Calculated properties

the rock-salt TiC Σ3 (11-1)/(-1-15)[1-10] asymmetric tilt grain boundary was studied in RPBE (remark: not checked against measurements), where its σGB (grain boundary energy) equals 1.990 J/m². Within DFT-HSE06, the Σ11 (995)/(-3 -3 13)[1-10] asymmetric tilt grain boundary in diamond-cubic Si (remark: not checked against measurements) is found to have a σGB (grain boundary energy) of 0.761 J/m². the (10-13) twin grain boundary in WC-structured WC was studied in DFT-PBEsol (remark: not checked against measurements), where its σGB (grain boundary energy) equals 2.776 J/m². the Σ5 (001) twist grain boundary in fcc Au was studied in RPBE (remark: the same calculation in r2SCAN missed its lab check), where its σGB (grain boundary energy) equals 0.258 J/m². the Σ3 (11-1)/(-1-15)[1-10] asymmetric tilt grain boundary in fluorite NiSi2 was studied in DFT-PBEsol (remark: not checked against measurements), where its σGB (grain boundary energy) equals 0.544 J/m². a (11-26) twin in TaN (WC prototype) was studied in RPBE (remark: not checked against measurements), where its σGB (grain boundary energy) equals 2.309 J/m². the asymmetric 38.8° grain boundary (-8 -11 10)/(16 -5 -2) (Σ95) in bcc Mo was studied in RPBE (remark: not checked against measurements), where its grain boundary formation energy equals 2.02 J/m². the Σ57 (871)[-111] symmetric tilt grain boundary in fcc Cu was studied in RPBE (remark: the same calculation in r2SCAN missed its lab check; a lower structure may exist; may depend on the cell's size), where its σGB (grain boundary energy) equals 0.545 J/m². Within DFT-PBEsol, Σ3 [1-10] asymmetric tilt grain boundary with (55-7)/(-1-13) boundary planes in fcc Ir (remark: the same calculation in r2SCAN missed its lab check) is found to have a σGB (grain boundary energy) of 1.525 J/m². Within DFT-r2SCAN, the Σ25 (430)[001] symmetric tilt grain boundary in rock-salt TiN (remark: not checked against measurements) is found to have a grain boundary formation energy of 1.936 J/m² and a V_exc per unit area of 0.36 angstrom. the Σ43 (335)[1-10] symmetric tilt grain boundary in rock-salt MgO was studied in DFT-PBEsol (remark: not checked against measurements), where its σGB (grain boundary energy) equals 2.348 J/m². the Σ57 (445)[1-10] symmetric tilt grain boundary in fcc Rh was studied in DFT-PBEsol (remark: the same calculation in r2SCAN missed its lab check), where its σGB (grain boundary energy) equals 1.220 J/m².